Calculated properties

| Crystal | Case | Functional | Remark | Result |
|---|---|---|---|---|
| gaseous SnCl3(NHMe) | name: trichloro(methylamido)tin | ωB97M-V//ωB97X-D3(BJ) | not checked against measurements; the ion is at best metastable | adiabatic ionization energy 8.84 eV |
| gaseous Ru(OMe)2 | name: dimethoxoruthenium | r2SCAN-D4//ωB97X-D3(BJ) | not checked against measurements; a ground state's spin is unsure | adiabatic ionization energy 7.63 eV |
| gaseous CoCl(CO)2 | name: dicarbonylchlorocobalt | CCSD(T)//ωB97X-D3(BJ) | not checked against measurements; a large triples correction | adiabatic ionization energy 8.66 eV |
| gaseous Ir(CO)(CNMe) | name: carbonyl(methyl isocyanide)iridium | r2SCAN-D4//ωB97X-D3(BJ) | not checked against measurements; a ground state's spin is unsure; the ion may have a lower form | adiabatic ionization energy 7.52 eV |
| gaseous Ru(OH)2 | name: dihydroxoruthenium | ωB97M-V//ωB97X-D3(BJ) | not checked against measurements; a ground state's spin is unsure | adiabatic ionization energy 8.68 eV |
| gaseous Si(SiH3)3 | name: tris(silyl)silicon | ωB97M-V//ωB97X-D3(BJ) | - | adiabatic ionization energy 7.13 eV |
| gaseous TiCl3(NCMe) | name: (acetonitrile)trichlorotitanium | ωB97M-V//ωB97X-D3(BJ) | not checked against measurements | adiabatic ionization energy 7.29 eV |
| gaseous AlEtCl2 | name: dichloro(ethyl)aluminium | r2SCAN-D4//ωB97X-D3(BJ) | - | adiabatic ionization energy 9.24 eV |
| gaseous HOB(OH)B(O)OH | - | ωB97M-V//ωB97X-D3(BJ) | not checked against measurements | adiabatic ionization energy (the cation is rearranged) 4.85 eV |
| gaseous PtCl4 | name: platinum tetrachloride | B2GP-PLYP-D3(BJ)//ωB97X-D3(BJ) | not checked against measurements; a ground state's spin is unsure | adiabatic ionization energy (the cation is rearranged) 10.64 eV |
| gaseous NiO(OH) | name: hydroxooxonickel | PBE0-D3(BJ)//ωB97X-D3(BJ) | not checked against measurements; a ground state's spin is unsure | adiabatic ionization energy 10.56 eV |
| gaseous hfac | name: the neutral radical of the hexafluoroacetylacetonato ligand | B2GP-PLYP-D3(BJ)//ωB97X-D3(BJ) | not checked against measurements; the ion is at best metastable | adiabatic ionization energy (the cation is rearranged) 9.96 eV |
| gaseous AlHMe2 | name: hydridodimethylaluminium (DMAH) | r2SCAN-D4//ωB97X-D3(BJ) | - | adiabatic ionization energy 8.99 eV |
| gaseous Os(OH)2 | name: dihydroxoosmium | ωB97M-V//ωB97X-D3(BJ) | not checked against measurements; a ground state's spin is unsure | adiabatic ionization energy 8.11 eV |
| gaseous FeF3 | name: iron trifluoride | CCSD(T)//ωB97X-D3(BJ) | not checked against measurements; a large triples correction | adiabatic ionization energy 12.85 eV |
| gaseous TeOF3 | name: trifluorooxotellurium | r2SCAN-D4//ωB97X-D3(BJ) | not checked against measurements; a ground state's spin is unsure | adiabatic ionization energy 11.15 eV |
| gaseous GaMeF2 | name: difluoro(methyl)gallium | B2GP-PLYP-D3(BJ)//ωB97X-D3(BJ) | not checked against measurements | adiabatic ionization energy 11.06 eV; adiabatic electron affinity 0.80 eV; anion vertical detachment energy 1.93 eV |
| gaseous SiFBr2 | name: dibromofluorosilyl radical | r2SCAN-D4//ωB97X-D3(BJ) | - | adiabatic ionization energy 8.03 eV |
| gaseous ZnCl(NMe3) | name: chloro(trimethylamine)zinc | ωB97M-V//ωB97X-D3(BJ) | not checked against measurements | adiabatic ionization energy 5.73 eV |
| gaseous LaCp | name: (cyclopentadienyl)lanthanum | r2SCAN-D4//ωB97X-D3(BJ) | not checked against measurements; a ground state's spin is unsure | adiabatic ionization energy 4.87 eV; vertical electron affinity 0.59 eV; adiabatic electron affinity 0.62 eV |
| gaseous CoOBr | name: bromooxocobalt | r2SCAN-D4//ωB97X-D3(BJ) | not checked against measurements | adiabatic ionization energy (the cation is rearranged) 10.60 eV; vertical electron affinity 2.61 eV; adiabatic electron affinity 2.64 eV; anion vertical detachment energy 2.73 eV |
| gaseous C2HF3 | name: trifluoroethylene | r2SCAN-D4//ωB97X-D3(BJ) | - | adiabatic ionization energy 9.64 eV |
| gaseous C2HCl3 | name: trichloroethylene | r2SCAN-D4//ωB97X-D3(BJ) | - | adiabatic ionization energy 8.99 eV |
| gaseous OsO4 | name: osmium tetroxide | ωB97M-V//ωB97X-D3(BJ) | not checked against measurements; the double hybrid and the other functionals disagree | adiabatic ionization energy 12.40 eV |
| gaseous CH3CHCH2CH2CH3 | - | ωB97M-V//ωB97X-D3(BJ) | not checked against measurements | adiabatic ionization energy 6.96 eV |
| gaseous SO2 | name: sulfur dioxide | r2SCAN-D4//ωB97X-D3(BJ) | not checked against measurements | adiabatic ionization energy 12.02 eV; vertical electron affinity 0.86 eV; anion vertical detachment energy 1.48 eV |
| gaseous GeHI | name: iodogermylene | B2GP-PLYP-D3(BJ)//ωB97X-D3(BJ) | not checked against measurements | adiabatic ionization energy 8.84 eV; adiabatic electron affinity 1.49 eV |
| gaseous IrI | name: iridium monoiodide | PBE0-D3(BJ)//ωB97X-D3(BJ) | not checked against measurements; includes a large, rough spin-orbit shift; the ion may have a lower form | adiabatic ionization energy 8.51 eV |
| gaseous CF3CH2OCF2 | - | ωB97M-V//ωB97X-D3(BJ) | not checked against measurements | adiabatic ionization energy 7.49 eV |
| gaseous CuCl(C2H4) | name: chloro(ethylene)copper | r2SCAN-D4//ωB97X-D3(BJ) | not checked against measurements; the double hybrid and the other functionals disagree | adiabatic ionization energy 9.32 eV |
| gaseous IrMeCl2 | name: dichloro(methyl)iridium | CCSD(T)//ωB97X-D3(BJ) | not checked against measurements; a ground state's spin is unsure | adiabatic ionization energy 9.37 eV |
| gaseous LaFCl2 | name: dichlorofluorolanthanum | r2SCAN-D4//ωB97X-D3(BJ) | not checked against measurements | adiabatic ionization energy 9.74 eV; vertical electron affinity 1.21 eV; adiabatic electron affinity 1.23 eV; anion vertical detachment energy 1.40 eV |